| formula | system | method | remark | result |
|---|---|---|---|---|
| rupture of the Ti–O linkage of TiF<sub>3</sub>–OSi(OH)<sub>3</sub> (a molecular model of titanium silicate) on reaction with HCl in water | 3 extra explicit H2O, [preassociated etchant] = 1 M, via initial coordination of the entering group to the metal | ωB97M-V/SMD//B3LYP-D4 | this method missed its lab check; no saddle was found, so a constrained structure stands in for it; includes the metal's uptake of water; the metal may hold too few waters; forms with a further bridge, which can be much lower, were left out | Gibbs free energy change from the isolated reactants to transition state 3 (titanium–oxygen bond scission) at 25 °C 5.8 kJ mol⁻¹ |
| In–As bond cleavage in In(OH)<sub>2</sub>(H<sub>2</sub>O)-AsH<sub>2</sub> (a cluster model of InAs) by HF in aqueous solution | explicit solvation by 3 further H2O, 1 mol dm⁻³ etchant, mechanism in which the metal first coordinates the new ligand | ωB97M-V/C-PCM//B3LYP-D4 | this method missed its lab check; in ωB97M-V/SMD it lies below a neighboring minimum, so is no barrier from that side; includes the metal's uptake of water; the metal may hold too few waters | Gibbs free energy change from the isolated reactants to transition state 3 (indium–arsenic bond scission) at 25 °C 3.7 kJ mol⁻¹ |
| aqueous reaction of OH⁻ and N(CH<sub>3</sub>)<sub>4</sub>⁺ with Si(NH<sub>2</sub>)F<sub>2</sub>-N(SiH<sub>3</sub>)<sub>2</sub> (a model cluster for Si3N4) that breaks the Si–N bond | extra explicit H2O: 3, etchant: 1 mol/L, preassociated, mechanism: associative | PBE0-D3(BJ)/SMD//B3LYP-D4 | this method missed its lab check; in ωB97M-V/SMD it lies below a neighboring minimum, so is no barrier from that side | Gibbs energy ΔG of transition state 3 (hydrogen transfer step) with respect to infinitely separated reactants at 25 °C -2.3 kJ mol⁻¹ |
| aqueous reaction in which a water molecule cleaves the B-O bond of B(OH)<sub>2</sub>-OSi(OH)<sub>3</sub> (model cluster for borosilicate glass) | in neat water with 2 additional explicit waters, associative route | r2SCAN-D4/SMD//B3LYP-D4 | this method missed its lab check; in ωB97M-V/SMD it lies below a neighboring minimum, so is no barrier from that side | Gibbs energy ΔG of transition state 3 (hydrogen transfer step) with respect to infinitely separated reactants at 25 °C 48.1 kJ mol⁻¹; ΔG(TS4) vs. separated reactants (B-O breaks, H transfer, 25 °C) 49.7 kJ mol⁻¹ |
| HF<sub>2</sub>⁻-induced splitting of Sc(OH)F(H<sub>2</sub>O)-OSc(OH)<sub>2</sub>(H<sub>2</sub>O) (Sc<sub>2</sub>O<sub>3</sub> model cluster) at its Sc–O bond under aqueous conditions | explicit solvation by 3 further H2O, 1 mol dm⁻³ etchant, mechanism in which the metal first coordinates the new ligand | ωB97M-V/C-PCM//B3LYP-D4 | this method missed its lab check; in ωB97M-V/SMD it lies below a neighboring minimum, so is no barrier from that side; includes the metal's uptake of water; the metal may hold too few waters; forms with a further bridge, which can be much lower, were left out | Gibbs energy ΔG of transition state 3 (involving 2 hydrogen transfers) at 25 °C referenced to the reactants at infinite separation -141.3 kJ mol⁻¹ |
| bond-breaking attack by aqueous HF, with HCl present, on the Si–O bond of the low-k SiOCH model cluster Si(CH<sub>3</sub>)<sub>2</sub>(OH)–OSiH<sub>3</sub> | extra explicit H2O: 3, etchant: 1 mol/L, preassociated, mechanism: associative | r2SCAN-D4/SMD//B3LYP-D4 | this method missed its lab check; in ωB97M-V/SMD it lies below a neighboring minimum, so is no barrier from that side | Gibbs free energy change from the isolated reactants to the third transition state (coupled Si-O cleavage and H transfer) at 25 °C 57.5 kJ mol⁻¹ |
| aqueous-phase attack of the OH⁻ ion that cleaves the Si–N bond of Si(OH)<sub>3</sub>-NHSiH<sub>3</sub> (a cluster representing silicon nitride) | +1 explicit H2O, [etchant] = 1 M, associative route | ωB97M-V/SMD//B3LYP-D4 | this method missed its lab check; in ωB97M-V/SMD it lies below a neighboring minimum, so is no barrier from that side; with so few waters the separated reactants lie too high, so the etchant seems too reactive | Gibbs free energy change from the isolated reactants to the third transition state (coupled Si-N cleavage and H transfer) at 25 °C 16.7 kJ mol⁻¹ |